Simulation summary

| Compound | Space group | Method | Result | observed |
|---|---|---|---|---|
| monoclinic Ag<sub>2</sub>ZrF<sub>7</sub> | No. 14 | r2SCAN+rVV10 | calculated density 5.79 g/cm3; decomposition energy ΔE<sub>d</sub> (compound minus competing phases) 31 meV per atom; atomization energy per atom 4.53 eV atom⁻¹ | - |
| Bi2OS2 | P4/nmm | r2SCAN+rVV10 | calculated density 7.63 g/cm3; decomposition energy ΔE<sub>d</sub> (compound minus competing phases) -5 meV per atom; atomization energy per atom 3.61 eV atom⁻¹ | - |
| monoclinic Bi<sub>2</sub>MgTiO<sub>6</sub> | No. 14 | r2SCAN+rVV10 | calculated density 8.15 g/cm3; decomposition energy ΔE<sub>d</sub> (compound minus competing phases) 19 meV per atom; atomization energy per atom 5.20 eV atom⁻¹ | - |
| cubic Ca<sub>3</sub>Pt<sub>2</sub>Ga | No. 227 | DFT (r2SCAN) | calculated density 7.20 g/cm3; decomposition energy ΔE<sub>d</sub> (compound minus competing phases) 191 meV per atom; atomization energy per atom 4.15 eV atom⁻¹; total DOS at the Fermi energy 0.46 per eV per atom | - |
| tetragonal Ce<sub>2</sub>Zn | No. 139 | DFT (r2SCAN) | calculated density 6.86 g/cm3; decomposition energy ΔE<sub>d</sub> (compound minus competing phases) 48 meV per atom; atomization energy per atom 3.27 eV atom⁻¹; total DOS at the Fermi energy 1.45 per eV per atom | - |
| α-CoV<sub>2</sub>O<sub>6</sub> | - | r2SCAN+U+rVV10 | calculated density 4.39 g/cm3; decomposition energy ΔE<sub>d</sub> (compound minus competing phases) -14 meV per atom | - |
| trigonal FeCo<sub>2</sub> | No. 164 | DFT (r2SCAN) | calculated density 8.56 g/cm3; decomposition energy ΔE<sub>d</sub> (compound minus competing phases) 44 meV per atom; atomization energy per atom 4.81 eV atom⁻¹; total DOS at the Fermi energy 0.67 per eV per atom | - |
| orthorhombic EuNb<sub>8</sub>O<sub>14</sub> | No. 55 | DFT (r2SCAN) | calculated density 6.58 g/cm3; decomposition energy ΔE<sub>d</sub> (compound minus competing phases) -23 meV per atom; atomization energy per atom 6.82 eV atom⁻¹; total DOS at the Fermi energy 0.18 per eV per atom | - |
| LaCuZn3 | Cmcm | r2SCAN+rVV10 | calculated density 7.17 g/cm3; decomposition energy ΔE<sub>d</sub> (compound minus competing phases) 43 meV per atom; atomization energy per atom 2.97 eV atom⁻¹; total DOS at the Fermi energy 0.65 per eV per atom | - |
| orthorhombic BaGeO<sub>3</sub> | - | r2SCAN+rVV10 | calculated density 5.12 g/cm3; decomposition energy ΔE<sub>d</sub> (compound minus competing phases) 5 meV per atom; atomization energy per atom 5.50 eV atom⁻¹ | BaGeO3 (hexagonal): density 4.73 g/cm³ |
| Ba3Lu2O6 | I4/mmm | DFT (r2SCAN) | calculated density 7.20 g/cm3; decomposition energy ΔE<sub>d</sub> (compound minus competing phases) 16 meV per atom; atomization energy per atom 6.16 eV atom⁻¹ | - |
| rhombohedral Sc<sub>2</sub>BiS | No. 166 | DFT (r2SCAN) | calculated density 6.26 g/cm3; decomposition energy ΔE<sub>d</sub> (compound minus competing phases) 94 meV per atom; atomization energy per atom 4.72 eV atom⁻¹; total DOS at the Fermi energy 0.52 per eV per atom | - |